DFT-r2SCAN run on K2Mg2Be3F12 in P213 finished: computed energy gap = 8.09 eV
DFT-HSE06 run on silver bismuth ditelluride in No. 166 finished: computed energy gap = 0.29 eV; vs lab value: AgBiTe2 (rocksalt (B1), Fm-3m): band gap 0.3 eV